{"compound": "Al(acac)I adsorbed on Al-terminated Ni2Al3(10-11)", "system": "acac: acetylacetonate", "method": "optB88-vdW//rev-vdW-DF2", "remark": "the same calculation in rev-vdW-DF2 missed its lab check", "ΔEf (vs. Al(s), CH4(g), H2O(g), HI(g), H2(g)) [eV]": -0.45}
{"compound": "diffusion of Cu along the fcc Ir Σ5 (210)[001] symmetric tilt GB", "method": "RPBE", "remark": "the same calculation in r2SCAN missed its lab check", "energy difference between substitutional Cu and the most stable state of Cu there [eV]": 0.00, "energy of the Cu–vacancy pair on the Ir lattice sites above the Cu ground-state configuration there [eV]": 1.12, "ΔE of the Cu interstitial or interstitialcy vs. the most stable Cu configuration there [eV]": 0.55}
{"compound": "surface-hydroxylated anatase TiO2(001) (4.7 OH_t/nm²)", "system": "C atom (bonded to H and 2 N; C-N 1.33 Å) of intact adsorbed 1,2,4-triazole, coverage 0.78 per nm²", "method": "HSE06 ΔSCF on r²SCAN+rVV10 geometries", "remark": "the real surface's full reconstruction is left out", "C 1s binding energy (referenced to the vacuum level of the adsorbate-free surface, calibrated to one measured line) [eV]": 292.54}
{"compound": "PtAl", "space_group": "P213", "system": "free-standing 0.73 nm thick (100) film, 6 atomic layers, both faces Al/Pt-terminated and cut 0.92 Å above the next Al/Pt layer, with 4.2 N atoms/nm² adsorbed in an ordered layer on the top face, 300 K, current along the less conductive in-plane <100> axis", "method": "PBEsol + non-self-consistent spin-orbit coupling on rescaled r²SCAN geometries", "remark": "not checked against measurements", "ballistic-limit G/W [G₀/nm]": 2.96, "ballistic conductance per unit area [×10¹⁵ S/m²]": 0.315, "Sharvin conductance per unit area relative to the bulk value": 1.59, "bulk-normalized conductivity (CRTA, same τ as bulk)": 1.07, "ballistic conductance normalized to the clean-film value in the same crystallographic direction": 0.723}
{"compound": "amorphous Ga-Zn-O with Ga:Zn = 1:5", "system": "O atom (neighbours Zn at 1.88 Å (which has 4 O), Zn at 1.89 Å (3 O), Zn at 1.95 Å (4 O), Zn at 2.09 Å (5 O); 2.82 Å from the defect) at interstitial H (charge -1; as H on metal; nearest metals Zn at 1.6 Å, Zn at 1.8 Å, Zn at 3.0 Å, Zn at 3.0 Å and Zn at 3.2 Å)", "method": "r²SCAN ΔSCF", "remark": "not checked against measurements; a learned potential made the glass; usually not the lowest form at this charge; without the cell's charged background, about 0.2 eV higher per unit of positive charge", "O 1s core-level binding energy shift relative to the O average in the defect-free film [eV]": -0.41}
{"compound": "bare AlN(10-10) surface", "system": "ordered monolayer of the amine C6H7N (R-NH2 → RNH2*, R = phenyl), 2.59 molecules per nm², 2 per cell", "method": "rev-vdW-DF2", "remark": "this kind of calculation missed its lab check; such changes were mostly too negative; protons moved, so the layer isn't quite the equation's product", "work function change upon coating (vacuum level shift, no band bending) [eV]": -0.84}
{"compound": "Al on Hf's site near the interface of monoclinic HfO2(001) on amorphous SiO2", "system": "0.6 Å into the monoclinic HfO2 from interface 2, at a site bonded to 7 O", "method": "HSE", "remark": "one site in one model; involves a charge at which the stack's own anions bond to each other; this method missed its lab check; includes rebonding", "unrelaxed (vertical) level for charge +1→0, measured up from the VBM of monoclinic HfO2 [eV]": 5.61, "Franck-Condon shift in the final state of the +1 → 0 charge transition [eV]": 4.59, "total mass-weighted displacement, +1/0 [amu^½ Å]": 4.5}
{"compound": "shorted LaNiO3(001)/KNbO3(001)/LaNiO3(001) MFM stack (tetragonal P4mm ferroelectric, LaO electrode termination)", "system": "17 cation planes thick, ending in NbO2, cubic perovskite LaNiO3 strained to fit the film, started as one domain, polarity named as it started", "method": "r²SCAN+rVV10", "remark": "not checked against measurements; the film split into two opposed domains, so its polarization and field are only means; sensitive to the k-mesh; carriers spilled into the film in r2SCAN+rVV10, so barriers and fields reflect a pinned band edge, not the interface; rough, as the potential in the film isn't linear", "electric flux density D at mid-thickness of the film [μC/cm²]": 15.4}
{"compound": "F–Si(100)(2×1) with one Si–F bond per dimer atom", "system": "C atom (in C9H17N2Zr; bonded to H, 2 C and Zr; one of 5 alike) of reacted ZrCp(NMe2)3 (split into C9H17FN2Zr (with F from the slab, on F) and C2H6N (on Si)), coverage 0.85 per nm²", "method": "r²SCAN+rVV10", "remark": "other products may be lower", "d(C–H) [Å]": 1.08, "smallest bonded C–C distance [Å]": 1.41, "longest C–C bond length [Å]": 1.42, "d(C–Zr) [Å]": 2.51, "z − z(top heavy atom of the adsorbate-free surface) [Å]": 2.7}
{"compound": "low-k organosilicate cluster model Si(CH3)2O(SiH2O)3 (ring), Si-O bond of Si(CH3)2-O, aqueous cleavage by HF2⁻", "system": "3 further explicit waters, etchant at 1 mol/L, associative path", "method": "ωB97M-V/SMD//B3LYP-D4", "remark": "this method missed its lab check", "Gibbs free energy of activation ΔG‡ at 25 °C for the greatest climb from the reactants or any previously reached minimum [kJ mol⁻¹]": 71.2, "per-bond log10 TST rate (rate in s⁻¹) for 1 M etchant at T = 25 °C": 0.3, "decimal logarithm of the second-order Eyring rate coefficient per bond in dm³ mol⁻¹ s⁻¹ at 25 °C and infinite dilution": 0.3}
{"compound": "F/Mo(111) penetration TS", "system": "the most weakly bound atom of an adsorbed layer of 9.7 F atoms/nm² (5 per cell), with the others left on the surface, between its most stable site up to 2.15 Å deep and that 2.15 to 4.3 Å deep", "method": "rev-vdW-DF2", "lower of the two F vibrational frequencies perpendicular to the path (host atoms fixed) [cm-1]": 324, "vibrational wavenumber of F in the frozen host (upper of two modes normal to the path) [cm-1]": 634}
{"compound": "amorphous In-Zn oxide (In:Zn = 1:5)", "system": "O atom (neighbours Zn at 1.84 Å (which has 3 O), Zn at 1.96 Å (4 O), Zn at 1.99 Å (3 O), Zn at 2.03 Å (4 O); 1.88 Å from the defect) at an O vacancy (charge 0; the missing O was bonded to 1 In and 4 Zn; nearest metals Zn at 1.7 Å, Zn at 1.7 Å, In at 2.3 Å, Zn at 2.3 Å and Zn at 2.4 Å), 1 eV broadening, energy scale calibrated to ZnO's measured peak", "method": "r²SCAN with a full core hole", "remark": "such values missed their lab check; a learned potential made the glass; it may ionize in a larger cell", "X-ray absorption onset E_onset at the O K edge (0.25 Mb criterion) [eV]": 531.37, "O K-edge absorption centroid position in the 528–548 eV window [eV]": 538.92, "photon energy of the 1st of 3 absorption maxima at the oxygen K edge [eV]": 532.4, "energy position of oxygen K-edge XANES peak 2 of 3 [eV]": 537.4, "O K-edge XANES peak position (peak 3 of 3) [eV]": 541.5}
{"compound": "NH2 on CH3-precovered Ru(0001) (6.9 CH3/nm²)", "system": "1.02 nm² cell", "method": "r²SCAN+rVV10//rev-vdW-DF2", "remark": "the same calculation in rev-vdW-DF2 missed its lab check on clean surfaces", "formation energy relative to NH3(g) and H2(g) [eV]": -0.26, "ΔΔE_ads vs. clean surface (positive = weaker binding) [eV]": 0.56}
{"compound": "pristine TaC(100)", "system": "recoil ejection of Ta from the surface, kick along the outward normal to the Ta atom, which has 5 Ta-C bonds to the surface and lies 0.18 Å below the highest atom, 0.79 nm² cell at 0 K", "method": "r²SCAN", "remark": "not checked against measurements", "energy cost of removing a neutral tantalum atom with all atomic positions fixed [eV]": 12.87}
{"compound": "monoclinic hafnium oxide", "system": "scandium–copper defect pair (Sc_Hf–Cu_i), in its lowest form at each charge", "method": "DD-r²SCAN", "remark": "not checked against measurements", "lowest diagonal component of the elastic dipole tensor in its principal axes, for charge state +2 and a Fermi level at the valence band edge (positive if it swells the crystal) [eV]": 1.2, "intermediate principal double-force moment of the defect (elastic dipole, positive = expansive), charge +2, Fermi level at the top of the valence band [eV]": 7.1, "highest elastic dipole principal value for the defect with charge +2, Fermi level at the top of the valence band (expansion positive) [eV]": 12.0}
{"compound": "ZrO2", "space_group": "P42/nmc", "system": "cleavage on the (001) plane, tetragonal structure, cut between atomic planes 0.56 Å apart, with O outermost on both sides, reconstructed in a cell of 3.60 × 7.20 Å", "method": "HSE06 on r²SCAN geometries", "remark": "not checked against measurements", "work of cleavage into two relaxed surfaces with the energetically most favourable structure found at the r2SCAN level [J/m²]": 2.46}
{"compound": "vacuum-separated Hf0.5Zr0.5O2 (-111) slab containing 5 cation layers and constructed from the monoclinic structure (space group P21/c)", "system": "Hf and Zr in alternate planes, with 5 H2O taken up on each face per 44 Å² cell", "method": "r²SCAN on r²SCAN+rVV10 geometries", "remark": "not checked against measurements; some molecules are loosely bound and turn easily; sensitive to the arrangement of H", "magnitude of the vacuum-level offset between the two faces [eV]": 0.19}
{"compound": "SiH3-SiH3/HF2⁻ etch reaction (silicon cluster model, Si-Si bond breaking, aqueous)", "system": "4 further explicit waters, etchant at 1 mol/L, associative path", "method": "LC-ωPBE-D3(BJ)/SMD//B3LYP-D4", "remark": "this method missed its lab check", "Gibbs free energy of the reactant complex relative to the separated reactants at 25 °C [kJ mol⁻¹]": 27.9, "G_rel of the 1st TS (forming Si–F bond, 25 °C, zero at separated reactants) [kJ mol⁻¹]": 72.8, "free energy of intermediate 1 (adduct) at 25 °C with respect to the separated reactants [kJ mol⁻¹]": 64.8, "ΔG of the second intermediate vs. separated reactants (bond broken, new group bound to the center, 25 °C) [kJ mol⁻¹]": 105.7, "G_rel of the 3rd TS (2 H transfers, T = 25 °C, separated reactants as reference) [kJ mol⁻¹]": 110.6, "Gibbs free energy of the product complex relative to the separated reactants at 25 °C [kJ mol⁻¹]": -63.5}
{"compound": "amorphous Ga2O3", "system": "O atom (bonded to 3 Ga; 2.66 Å from the defect) at interstitial H (charge -1; as H on metal; nearest metals Ga at 1.5 Å, Ga at 2.6 Å, Ga at 2.6 Å, Ga at 2.7 Å and Ga at 3.4 Å)", "method": "r²SCAN", "remark": "such values missed their lab check; a learned potential made the glass; usually not the lowest form at this charge", "NQCC C_Q for ¹⁷O [MHz]": 5.30, "quadrupolar asymmetry": 0.35}
{"compound": "the gas-phase silylation TaH3Cp2 + SiH4 → TaH2(SiH3)Cp2 + H2", "method": "r²SCAN-D4//ωB97X-D3(BJ)", "remark": "not checked against measurements", "ΔH of reaction at 298 K [kJ mol⁻¹]": -26.6}
{"compound": "4H-silicon carbide", "space_group": "P6_3mc, No. 186", "system": "beryllium-on-silicon substitution next to a vanadium-on-silicon substitution, 4H polytype, charge 0, spin 1/2, on the hexagonal site of Si and the quasi-cubic site of Si, about C1 symmetry, nucleus: Si with 4 C at 1.86 to 1.90 Å, 1.86 Å from the atom with the most spin, the 3rd highest in isotropic coupling's size of 3 such", "method": "HSE", "remark": "the isotropic part lacks core polarization", "²⁹Si isotropic hyperfine coupling constant [MHz]": 24.5, "A_dip(²⁹Si) (A∥ = A_iso + 2A_dip) [MHz]": 0.50}
{"compound": "amorphous InGaZnO4 with a surface OH density of 6.9 nm⁻²", "system": "band of the antisymmetric W-F stretch of F bonded to W (the higher in wavenumber of 2 such; 2 modes per cell) at the reacting site after the step O-WF5* + H2O → O-WF4(OH)* + HF (earlier: WF6 binds at O-H and loses F as HF), 1.2 nm² cell", "method": "r²SCAN+rVV10", "remark": "such values missed their lab check in r2SCAN+rVV10; one small patch, and a learned potential made the glass; the product may have lower forms; less sure, as it couples to atoms that were held", "harmonic wave number of the lowest-energy mode in the band [cm-1]": 549, "max. harmonic freq. in the band [cm-1]": 578, "harmonic vibrational wavenumber for light polarised along the surface normal [cm-1]": 553, "harmonic wavenumber ν̃ probed by an in-plane electric field [cm-1]": 573}
{"compound": "tetragonal (P42/nmc) phase of Hf0.25Zr0.75O2 doped with Mg on 3.12% of cation sites, with 1.56% of the O sites vacant for charge compensation", "system": "stress-free, one quasi-random Zr24Hf7MgO63 cell", "method": "r²SCAN+rVV10", "remark": "not checked against measurements", "calculated electronic band gap (counting any defect levels) [eV]": 4.6}
{"compound": "cobalt (Co)", "space_group": "P6_3/mmc, No. 194", "system": "in shear on (0001) along [2-1-10], other stresses relaxed", "method": "GGA-PBEsol", "remark": "past the first instability in PBEsol", "shear-induced dilatation at 12.2% shear strain [%]": 0.7, "shear-induced dilatation at 14% shear strain [%]": 0.9, "shear-induced dilatation at 14.9% shear strain [%]": 1.0, "shear-induced dilatation at 16.2% shear strain [%]": 1.1, "shear-induced dilatation at 17.5% shear strain [%]": 1.3}